With r²SCAN, we obtain for Mg₂NiH₄ (space group Cmmm, No. 65) a formation enthalpy of -0.18 eV per atom.